DFT results

hcp osmium | PBEsol (remark: not checked against measurements) | total Fermi surface area, summed over both spins: 55.4 Å⁻² | ⟨v_F⟩: 8.28 ×10⁵ m/s | electronic density of states at the Fermi energy, N(E_F): 0.588 states/(eV atom)
the gas-phase reaction Ir(acac)(cod) → Ir(acac) + cod, acac: acetylacetonato, cod: 1,5-cyclooctadiene | r2SCAN-D4//PBE0-D3(BJ) (remark: not checked against measurements) | bond-breaking enthalpy at 298 K: 494.8 kJ mol⁻¹